Simulation summary

Task: estimate the RPBE ΔSCF on r²SCAN+rVV10 geometries result for a C atom (in CH3; bonded to 3 H, and to 3 W of the surface; one of 3 alike) of the adsorbed product of the step AlMe* → Al* + Me* (earlier: AlMe3 monomer dissociates at its bond to Me, then the fragment gives Me to the face) on pristine tungsten (110) substrate (areal coverage of 0.88 per square nanometer) (remark: not checked against measurements; the product may have lower forms).
Answer: vacuum-referenced C 1s BE shift (adsorbate-free substrate's work function added) from the vapor-phase AlMe3 value for C with bonds to 3 H and Al -0.27 eV

Task: estimate the HSE06 ΔSCF on r²SCAN+rVV10 geometries result for a C atom (in C7H11NZr; bonded to 3 H and N; one of 2 alike) of the adsorbed product of the step O-H* + O-Zr(C5H5)(NMe2)2* → (O)2Zr(C5H5)(NMe2)* + HNMe2 (earlier: ZrCp(NMe2)3 binds at O-H and loses NMe2 as HNMe2) on hydroxylated monoclinic ZrO2(-111) surface (4.5 bridging OH/nm²) (areal coverage of 0.75 per square nanometer) (remark: not checked against measurements; the product may have lower forms).
Answer: C 1s CLS w.r.t. C coordinated to 3 H and 1 N in the free CpZr(NMe2)3 molecule -0.87 eV

Q: What does r²SCAN ΔSCF on r²SCAN+rVV10 geometries give for a C atom (bonded to O and 2 C, and to O of the surface) of intact adsorbed hexafluoroacetylacetone (enol) on (0001) face of wurtzite-structure ZnO after hydroxylation, carrying 5.6 OH bridges per nm² (areal coverage of 0.92 per square nanometer) (remark: not checked against measurements; the slab has an unscreened polarization field; a bond of the surface opens)?
A: The C 1s binding energy shift relative to C bonded to O and 2 C in gas-phase Hhfac (heavy-atom neighbors at 1.31, 1.36 and 1.52 Å) is -2.82 eV, the initial-state part of the C 1s shift (relative to C bonded to O and 2 C in gaseous Hhfac, 1.31, 1.36 and 1.52 Å from its heavy neighbours) is -1.77 eV and the final-state (screening) part of the C 1s shift (relative to C bonded to O and 2 C in gaseous Hhfac, 1.31, 1.36 and 1.52 Å from its heavy neighbours) is -1.05 eV.

Task: estimate the PBEsol ΔSCF on r²SCAN+rVV10 geometries result for a C atom (in C4F5; bonded to 2 F and C; one of 2 alike) of reacted hexafluorobutadiene (split into C4F5 (on Hf and O) and F (on Hf)) on fluorinated (001)-oriented m-HfO2 slab with 7.6 bridge-bonded F atoms per nm² (areal coverage of 0.95 per square nanometer) (remark: not checked against measurements; one of several forms of this termination; the surface is metastable, as it has a lower form; other products may be lower).
Answer: C 1s binding energy shift relative to C bonded to 2 F and C in gas-phase C4F6 -0.94 eV

Task: estimate the PBEsol ΔSCF on r²SCAN geometries result for the Mg–Mg complex (Mg_{C}–Mg_{C}) in cubic diamond (C) (charge -2, atom: C with 3 C at 1.48 to 1.59 Å and 2 Mg at 1.82 to 2.28 Å, 1.8 Å from the defect) (remark: such values missed their lab check; one k-point can split like atoms by about 0.3 eV).
Answer: binding-energy shift of the C 1s photoemission peak from its position in the defect-free material -3.62 eV

Q: What does HSE06 ΔSCF give for a C atom (bonded to 1 C at 1.52 Å and 3 Si at 1.96 to 2.01 Å; 1.6 Å from the defect's centre; 1.3 Å into the 4H-SiC from the interface at the Si face (0001) of 4H-SiC) at a regular C-C bond with added F (charge +1; 0.2 Å into the 4H-SiC from the interface at the Si face (0001) of 4H-SiC) in a stack of SiO2/4H-SiC (polar faces, model 4) (remark: atoms' shifts narrowly missed their lab check; one small model of the interface; the passivant doesn't stay bonded at the defect; a bond of the stack has broken; the named bond stays whole, and another breaks)?
A: The C 1s BE shift (reference: mean peak position inside defect-free 4H-SiC) is 1.77 eV.

Q: What does r²SCAN ΔSCF on r²SCAN+rVV10 geometries give for a C atom (in C9H24N3Zr; bonded to 3 H and N; C-N 1.45 Å) of reacted Zr(NEtMe)4 (split into C9H24N3Zr (on O and Si) and C3H8N (on Si)) on dried amorphous SiO2, with strained, exposed Si and 1.4 free OH per nm² (coverage 0.69 per nm²) (remark: not checked against measurements; one small patch, and a learned potential made the glass; the surface is metastable, as it has a lower form; other products may be lower)?
A: The C 1s chemical shift relative to C bonded to 3 H and N in gaseous tetrakis(ethylmethylamido)zirconium, averaged over 4 such atoms is -0.70 eV, the initial-state part of the C 1s shift (relative to C bonded to 3 H and N in gaseous Zr(NEtMe)4, a mean over 4 such atoms) is -0.02 eV and the final-state (screening) part of the C 1s shift (relative to C bonded to 3 H and N in gaseous Zr(NEtMe)4, a mean over 4 such atoms) is -0.68 eV.

Task: estimate the PBEsol ΔSCF on r²SCAN+rVV10 geometries result for a C atom (in C4H10AlO; bonded to 3 H and C; one of 2 alike) of the adsorbed product of the step AlMe2(OiPr) → AlMe(OiPr)* + Me* on pristine TiN (100) facet (areal coverage of 0.86 per square nanometer) (remark: not checked against measurements; the program warned about the relaxation's electronic state; the product may have lower forms; the hole is probably overscreened in this small cell; a charge-transfer final state, so the main line may lie higher).
Answer: core-level C 1s binding-energy shift (relative to C bonded to 3 H and C in gaseous AlMe2(OiPr), after adding the adsorbate-free surface's work function) -1.20 eV

Q: What does PBEsol ΔSCF on r²SCAN+rVV10 geometries give for a C atom (bonded to H, 2 C and Co; one of 2 alike) of intact adsorbed CoCp(CO)2 on bare Al(111) (coverage 0.91 per nm²) (remark: not checked against measurements; partly dissociated, with a bond stretched by over 18%)?
A: The core-level C 1s binding-energy shift (relative to C bonded to H, 2 C and Co in gaseous CoCp(CO)2, after adding the adsorbate-free surface's work function) is -2.56 eV.

Task: estimate the HSE06 ΔSCF on r²SCAN+rVV10 geometries result for a C atom (in C2F3O2; bonded to 2 O and C) of the adsorbed product of the step OH* + CF3COOH → O2CCF3* + H2O on hydroxylated β-Ga2O3(010) surface with 5.8 terminal and 5.8 bridging OH groups per nm² (areal coverage of 0.73 per square nanometer) (remark: not checked against measurements; the product may have lower forms; less sure, as electrons probably drifted into a level that the hole pulls down).
Answer: C 1s binding energy shift relative to C bonded to 2 O and C in gas-phase CF3COOH -2.09 eV

Q: What does PBEsol ΔSCF on r²SCAN+rVV10 geometries give for a C atom (in C6H5CoO; bonded to O and Co, and to 3 Ni of the surface) of the adsorbed product of the step CoCp(CO)2 → Co(C5H5)(CO)* + CO* on bare Ni(111) (coverage 1.20 per nm²) (remark: not checked against measurements; the product may have lower forms)?
A: The vacuum-referenced C 1s binding-energy shift ΔE_b (adsorbate-free work function φ added) from C attached to O and Co in gaseous (η⁵-C₅H₅)Co(CO)₂ is -2.14 eV.

Q: What does r²SCAN ΔSCF on r²SCAN+rVV10 geometries give for a C atom (in C7H18NSi, which has no bond to the surface; bonded to 2 H, N and C; one of 2 alike) of reacted trimethyl(pyrrolidino)silane (turned into C7H18NSi (with H from the slab, with no bond to the surface)) on surface-hydroxylated anatase TiO2(001) (4.7 OH_t/nm²) (areal coverage of 0.78 per square nanometer) (remark: not checked against measurements; the real surface's full reconstruction is left out; other products may be lower)?
A: The core-level C 1s binding-energy shift (relative to C bonded to 2 H, N and C in gaseous SiMe3(NC4H8)) is 0.97 eV, the initial-state part of the C 1s shift (relative to C bonded to 2 H, N and C in gaseous SiMe3(NC4H8)) is 1.98 eV and the final-state (screening) part of the C 1s shift (relative to C bonded to 2 H, N and C in gaseous SiMe3(NC4H8)) is -1.01 eV.